crystal, symmetry, case, lab value, method, remark, result
Pb4S3Se, Cmmm, "S-site P (site 3 of 3), 1/12 substitution", -, PET-OMAD-S (machine-learned potential), -, substitution energy 1.48 eV
Nb2TiVO8, Imm2, "(100) surface, 10.0 Å thick layer", -, HSE, doubtful: it includes the strain energy of another functional's geometry, surface energy σ 0.46 J/m^2
Zr4SeS3, C2, -, -, r²SCAN, -, atomic volume 18.5 Å^3/atom
K4Pd2Te3Se, Cm, -, -, r2SCANh, -, theoretical energy band gap 1.64 eV
TiSiC2, P6_3mc, "Si-site In, 1/8 substitution", -, AM05, doubtful: it includes the strain energy of another functional's geometry, substitution energy 3.39 eV
ZrGa2Al3, C2/c, -, -, r2SCAN+SOC, -, atomic volume 16.9 Å^3/atom
Ta2Nb5, -, "film with its surfaces parallel to the (0001) planes, roughly 13 Å in thickness, a {111} face of the cubic parent, outermost tantalum substituted with titanium", -, HSE, -, average DOS within approximately ±0.2 eV of the Fermi level 1.028 states/eV per atom
InGa5PSb5, P3m1, -, -, DFT-LDA, -, theoretical energy gap between occupied and unoccupied states 0.000 eV
Sr4Po3S, Pm-3m, -, -, HSE, -, incompressibility 34 GPa
Ni8ZnSi2, Immm, "(001) surface, 5.3 Å thick layer", -, r²SCAN, -, average DOS within approximately ±0.2 eV of the Fermi level 0.872 states/eV per atom; spin polarization ratio near the Fermi energy -62.28 %; maximum site-projected spin moment 0.678 μB
InGeO3, P-31m, -, -, r²SCAN, -, cell length a 5.327 Å; cell parameter along the c axis 5.961 Å
Nb8Rh, I4/mmm, "neutral Nb-site vacancy (next to 13 Nb and 1 Rh), 27-atom cell, Rh-rich growth conditions", -, r²SCAN, -, formation enthalpy 2.95 eV
SnGe5, C222_1, "Ge-site N (site 2 of 4), 1/20 substitution", -, HSE, doubtful: it includes the strain energy of another functional's geometry, substitution energy 2.73 eV
BaAlSnH, P3m1, "(11-20) surface, 4.6 Å thick layer", -, mTASK, -, conduction band minimum below the vacuum level 2.29 eV
Ba3NiSb2O9, P-3m1, "Sb-site Bi, 1/4 substitution", -, r²SCAN, -, theoretical widest gap in the density of states around EF 0.756 eV; theoretical energy gap between occupied and unoccupied states 0.756 eV
geikielite (MgTiO3), R-3, -, band gap = 3.7 eV (298 K), HSE, -, theoretical energy band gap 5.34 eV
SiGeO4, C222_1, -, -, HSE, -, ΔE_mix vs. P212121 SiO2 and P212121 GeO2 10.45 meV per atom
Y4AuAl3, P4/mmm, -, -, r²SCAN, -, average DOS within approximately ±0.2 eV of the Fermi level 0.588 states/eV per atom
TiMo4, R-3m, "(0001) surface, 4.5 Å thick layer", -, GGA-PBEsol, -, surface energy σ 3.17 J/m^2
V3Cr4, R3m, "(11-20) surface, 4.0 Å thick layer", -, r²SCAN, -, work function φ 4.64 eV
Zr3VC2, P63/mmc, "neutral C vacancy, 36-atom cell, from the pure elements", -, r²SCAN, "not the ground state; doubtful: the cells may differ in a second way, such as a distortion that only some of them made, so their differences needn't come from the stated change", formation enthalpy 1.91 eV
Zr3Pt, Pm-3n, -, -, PET-OMAD-S (machine-learned potential), -, atomic volume 19.4 Å^3/atom
WRhPt, Imm2, "(100) surface, 4.1 Å film", -, HSE, doubtful, work function φ 4.56 eV
α-chromium, -, "Co on a lattice site, 6.25% Co substitution", -, PBEsol+DMFT, -, largest lasting magnetic moment of any d shell in the paramagnetic regime 0.672 μB; highest instantaneous on-site magnetic moment of the d electrons 1.961 μB